Task: estimate the TASK result for F on N's site with added H near the interface of Si3N4 on the polar faces of GaN (depth 3.2 Å in the GaN, Ga-polar (0001) face against Si₃N₄, interface 1) (remark: one site in one model; its depth differs with its charge; the same calculation in HSE06 missed its lab check).
Answer: +3/+1 CTL relative to the GaN VBM 0.84 eV

Q: What does r2SCAN+rVV10//rev-vdW-DF2 give for cyclopentadiene (C5H6) on the mixed Al/Ru termination of RuAl(110) (remark: the same calculation in rev-vdW-DF2 missed its lab check on binding energies; the slab's lower magnetic state isn't used)?
A: The harmonic Gibbs free energy of adsorption at 10 Pa and 200 °C is -0.90 eV, the harmonic Gibbs free energy of adsorption at 10 Pa and 300 °C is -0.62 eV and the harmonic Gibbs free energy of adsorption at 10 Pa and 400 °C is -0.35 eV.

Task: estimate the RPBE + harmonic transition-state theory on rescaled r2SCAN geometries and vibrations result for interstitial helium diffusion in Ni₂Si (space group Pnma, orthorhombic) ([010] direction (fastest transport), He partial pressure 1 bar, extrapolated from infinite dilution, compounds not considered) (remark: not checked against measurements; an unconverged hop may be higher).
Answer: base-10 logarithm of the permeability in atoms per meter per second at 100 °C -51.6, base-10 logarithm of the permeability in atoms per meter per second at 400 °C -21.5 and base-10 logarithm of the permeability in atoms per meter per second at 800 °C -7.4

Task: estimate the PBEsol at r2SCAN's lattice result for N on O's site next to Ta on Hf's site in HfO2 (space group Pca21) (charge +2, at a 3-fold site of O, C1 symmetry).
Answer: d(N–O) at the defect 1.523 Å

Task: estimate the rev-vdW-DF2 result for an ordered monolayer of the thiol C11H24S (R-SH → RS* + H*, R = undecyl, H* on a surface anion) on bare rutile TiO2(110) (5.23 molecules per nm², 2 per cell) (remark: this kind of calculation missed its lab check; sensitive to the slab's thickness; not every molecule is bonded to the surface; protons moved, so the layer isn't quite the equation's product).
Answer: coating thickness t (highest atom of the surface before coating to highest atom of the monolayer, H ignored) 14.3 Å

Q: What does rev-vdW-DF2 give for the band of the Ru-O stretch of O bonded to three Ru and Si (one mode per cell) at the reacting site after the step SiMe3(NMe2) → SiMe3* + NMe2* on O/Ru(0001) at θ = 1/4 ML, hcp hollow sites, (2×2) (in-plane cell area of 1.0 nm²) (remark: such values missed their lab check in r2SCAN+rVV10; the product may have lower forms)?
A: The harmonic frequency is 336 cm^-1.

Q: What does DFT (PBEsol) give for the band of the O-H stretch of hydrogen-bonded OH bonded to Ga (one mode per cell) at the reacting site after the step O-H* + O-AlMe2* → (O)2AlMe* + CH4 (earlier: AlMe3 monomer binds at O-H and loses Me as CH4) on InGaZnO₄ (amorphous, surface OH: 6.9 nm⁻²) (in-plane cell area of 1.2 nm²) (remark: one small patch, and a learned potential made the glass; another conformer than in r2SCAN+rVV10; the product may have lower forms)?
A: The ⟨d⟩ of the stretching bonds is 0.987 Å.

Task: estimate the HSE06 on r2SCAN geometries result for InGaZnO4 (R3m) with Tl on 25% of the Zn sites (3.1×10²¹ cm⁻³) (crystal with Ga and Zn in separate layers, periodic array of neutral dopants, at the undoped r2SCAN lattice, no spin-orbit coupling) (remark: not checked against measurements).
Answer: calculated band gap of the pristine host 2.996 eV

Task: estimate the DD-RSH-CAM result for interstitial Ni in 2H-MoSe2 (space group P63/mmc) (remark: this charge state isn't settled).
Answer: distance between Ni and its nearest neighbor Se in the -1 charge state 2.55 Å

Q: What does ωB97X-D3(BJ) give for the gas-phase reaction Mo(cyclo[CH2CHCHCHCHCHCH])(CO)2 + Si(OH)(CH3)(OSiH3)2 → MoH(cyclo[CH2CHCHCHCHCHCH])(OSi(CH3)(OSiH3)2)(CO)2 (second reactant: a molecular model of a silanol beside a methyl; surface modeled: a low-k organosilicate)?
A: The Mo Hirshfeld charge (first reactant) is 0.37 e, the length of the hydrogen–oxygen bond that reacts in the second reactant is 0.96 Å and the BO_Mayer(H–O) of the reacting bond in reactant 2 is 0.93.

Task: estimate the HISS result for H_i in a-SnO₂ (mean over samples, Fermi level at the conduction band minimum, against ½H₂) (remark: a learned potential made the glass; the activation energy is too high, to judge by measurements on In-Ga-Zn oxides).
Answer: E_form,min + E_mig (long-range), charge +1 -0.20 eV

Task: estimate the RPBE on rescaled rev-vdW-DF2 geometries result for substitutional S at a site 0.7 Å below the Mo(111) surface (relaxed S position: off-site) (remark: the same calculation in rev-vdW-DF2 missed its lab check on pure metals).
Answer: formation energy of substitutional S on the Mo site relative to H₂S(g) − H₂(g) and Mo(s) -0.99 eV and energy of the impurity at this site relative to the same kind of site 5.2 Å deep (negative means more stable here) -2.96 eV

Q: What does harmonic transition-state theory on RPBE//rev-vdW-DF2 give for the reaction NiCp(NO)* → Ni(cyclo[CCHCHCHCH])(NO)* + H* on Si-terminated NiSi2(111) precovered with 5.2 I per nm² (in-plane cell area 1.15 nm²) (remark: an adsorbed state may be short-lived; may be too fast, as any rise to the separated fragments isn't counted; the reactant is unbound in this method, so this means little)?
A: The log10 k_fwd (s⁻¹) at 200 °C is 2.7, the log10 k_fwd (s⁻¹) at 300 °C is 4.7 and the log10 k_fwd (s⁻¹) at 400 °C is 6.1.

Task: estimate the harmonic transition-state theory on r2SCAN+rVV10//rev-vdW-DF2 result for the reaction Rh(cod)(Cp)* → Rh(cod)* + (Cp)* on Rh(211) precovered with 7.3 CO per nm² (1.78 nm² cell, cod: 1,5-cyclooctadiene) (remark: the same calculation in rev-vdW-DF2 missed its lab check on clean surfaces' barriers; the slab's lower magnetic state isn't used; may be too fast, as any rise to the separated fragments isn't counted).
Answer: log10 γ (reaction probability per gas-phase collision with the surface, no blocking by the layer, 300 °C) 0.0

Q: What does LAK on r2SCAN geometries give for an In atom (bonded to 6 O at 2.11 to 2.39 Å) in amorphous indium gallium zinc oxide with an atomic ratio of In:Ga:Zn = 1:1:2 (pristine, quenched model 7) (remark: such values missed their lab check, which had only other elements; a learned potential made the glass)?
A: The ¹¹⁵In quadrupole coupling C_Q (eQV_zz/h) is -131 MHz.

Task: estimate the LAK on r2SCAN geometries result for an O atom (bonded to 3 In; to 4 In without the defect; 2.44 Å from the defect) at an O vacancy with one H 2.8 Å away (charge -1; as H on metal; the missing O was bonded to 3 In and 1 Ga; the metals nearest to the vacant site are Ga at 1.4 Å, In at 2.0 Å, In at 2.5 Å, In at 3.6 Å and Ga at 3.9 Å) in amorphous indium gallium zinc oxide with an atomic ratio of In:Ga:Zn = 3:1:1 (remark: such values missed their lab check; a learned potential made the glass; metals trap two of the electrons, and in HSE06 such forms are almost never as stable as charge +1).
Answer: C_Q (e²qQ/h) of ¹⁷O 1.87 MHz